{"formula": "Ag₂BiGaSe₄", "sg": "#2", "case": "P-1 order", "xc": "r2SCAN meta-GGA", "directionally averaged hole effective mass (harmonic mean) [mₑ]": 0.680, "E − E(C2/m ordering) [meV per atom]": -76.12}
{"formula": "La2NiZnO6", "sg": "C2/m", "xc": "HSE06 hybrid DFT", "remark": "doubtful", "directionally averaged hole effective mass (harmonic mean) [mₑ]": 0.973}
{"formula": "6H-ZnS", "case": "+1.5% uniaxial strain along [11-20]", "xc": "r2SCAN meta-GGA", "directionally averaged hole effective mass (harmonic mean) [mₑ]": 0.443, "ΔE vs. the undeformed cell [meV per atom]": 1.265, "applied uniaxial stress (σ > 0 for tension) [GPa]": 1.478, "experimental value": "unstrained ZnS (phase not stated): hole mass = 0.57 m_e (weighted average)"}
{"formula": "Cd₂ZnSSe₂", "sg": "#36", "xc": "AM05", "directionally averaged hole effective mass (harmonic mean) [mₑ]": 0.278}
{"formula": "CAl4F6O", "sg": "R3m", "xc": "rVV10", "directionally averaged hole effective mass (harmonic mean) [mₑ]": 1.014}
{"formula": "Mg5HgS4Se2", "sg": "P3m1", "xc": "r2SCAN meta-GGA", "directionally averaged hole effective mass (harmonic mean) [mₑ]": 0.526}
{"formula": "Li₄Cl₂IBr", "sg": "#82", "xc": "GGA-PBEsol", "remark": "doubtful", "directionally averaged hole effective mass (harmonic mean) [mₑ]": 1.924}
{"formula": "Ga₃Al₅PAs₇", "sg": "#160", "case": "at 1.5 GPa", "xc": "PBEsol+D3", "directionally averaged hole effective mass (harmonic mean) [mₑ]": 0.229}